Computed values

Calculations on La3Ca2GeAs2N (Cmcm, No. 63) (temperature: 300, bands: hse06, doping: 20) with Boltzmann transport with scattering in proportion to the density of states (r2SCAN's bands fitted to HSE06's, with spin-orbit coupling) yield an n-type Seebeck coefficient S (n = 10²⁰ cm⁻³, T = 300 K, scattering rate ∝ DOS) of -22 uV/K and a Seebeck coefficient α at 300 K for 10²⁰ cm⁻³ hole doping with relaxation time τ ∝ 1/DOS of 15 uV/K.
Calculations on La2ScCu3Sb4 (I-42d) (temperature: 300, bands: hse06, doping: 20) with Boltzmann transport with scattering in proportion to the density of states (r2SCAN's bands fitted to HSE06's, with spin-orbit coupling) yield an n-type Seebeck coefficient S (n = 10²⁰ cm⁻³, T = 300 K, scattering rate ∝ DOS) of 3 uV/K and a Seebeck coefficient α at 300 K for 10²⁰ cm⁻³ hole doping with relaxation time τ ∝ 1/DOS of 19 uV/K.
With Boltzmann transport with scattering in proportion to the density of states (r2SCAN's bands fitted to HSE06's, with spin-orbit coupling), we obtain for LaScPd2BiSb (P-4m2) (temperature: 300, bands: hse06, doping: 20) an n-type Seebeck coefficient S (n = 10²⁰ cm⁻³, T = 300 K, scattering rate ∝ DOS) of -157 uV/K and a Seebeck coefficient α at 300 K for 10²⁰ cm⁻³ hole doping with relaxation time τ ∝ 1/DOS of 32 uV/K.
Calculations on HfTeSe (P2/m, No. 10) (temperature: 300, bands: hse06, doping: 20) with Boltzmann transport with scattering in proportion to the density of states (r2SCAN's bands fitted to HSE06's, with spin-orbit coupling) yield an n-type Seebeck coefficient S (n = 10²⁰ cm⁻³, T = 300 K, scattering rate ∝ DOS) of -12 uV/K and a Seebeck coefficient α at 300 K for 10²⁰ cm⁻³ hole doping with relaxation time τ ∝ 1/DOS of 38 uV/K.